Calculated properties

Hg₂Zn₂BeTe₅ (#6) | DFT-r2SCAN | average distance between Zn and its 4 nearest neighbours 2.645 Å | average distance between Hg and its 4 nearest neighbours 2.806 Å
Mg3Ga2Al (Ibam), (010) surface, 21.3 Å film | TASK (remark: doubtful) | density of electronic states g(E) within roughly 0.2 eV on either side of the Fermi level 0.211 states/eV per atom
GaAlSSe₂ (#9) | DFT-PBEsol (remark: doubtful: it relaxed to a cell whose proportions differ from the given one's by over 8%) | polycrystalline P-wave velocity 3.841 km s⁻¹ | isotropic aggregate VS 2.264 km s⁻¹ | ΘD (elastic) 260.2 K
AlScGa₃InN₆ (#146) | DFT-PBEsol | ΔEf -0.8 eV/atom
Ga₄Si₂SeS (#82) | DFT-PBEsol | isotropic aggregate VS 2.892 km s⁻¹ | ΘD (elastic) 339.6 K
AlGaN2 (P3m1), (11-20) surface, 6.3 Å film | WC | ionization potential 5.8 eV
ScPt2Zn2Ga2 (R-3m), (0001) surface, 6.9 Å film | DFT-HSE06 | calculated energy band gap 0.0 eV
PbNiTh (110) surface (#216), d_slab = 9.3 Å | DFT-PBEsol | electron affinity (EA) 3.4 eV
CoIn₃Au₂Ni₁₀ (#47) | DFT-PBEsol | polycrystalline Poisson's ratio ν (Hill average) 0.329 | polycrystalline P-wave velocity 4.949 km s⁻¹ | isotropic aggregate VS 2.496 km s⁻¹ | ΘD (elastic) 355.1 K
Ca₃STe₂ (#194) | sX-LDA | calculated energy band gap 2.1 eV
MoWSe₃Te (#164), Sb replacing Te (Sb_Te), site fraction 1/8 | rVV10 (remark: doubtful) | cell spin magnetic moment 0.486 Bohr magnetons | maximum local spin moment 0.057 Bohr magnetons
GaCu₂Ti₃ (#123), Hg replacing Ga (Hg_Ga), site fraction 1/4 | MS-PBEl | density of electronic states g(E) within roughly 0.4 eV on either side of the Fermi level 1.079 states/eV per atom